{"formula": "RuTi", "sg": "Pm-3m, cubic", "case": "Ga substitutional on Ti", "xc": "optB86b-vdW on r2SCAN geometries", "remark": "not checked against measurements", "solution energy (against bulk Ga and bulk Ti) [eV]": 0.20}
{"formula": "BN", "sg": "P63/mmc, hexagonal", "case": "layered hexagonal form, [2-1-10] tension, lateral stresses zero", "xc": "rev-vdW-DF2", "true tensile stress (at 15% tensile strain) [GPa]": 85.3, "true tensile stress (at 17.5% tensile strain) [GPa]": 93.5, "true tensile stress (at 20% tensile strain) [GPa]": 98.6, "true tensile stress (at 22.5% tensile strain) [GPa]": 103.3}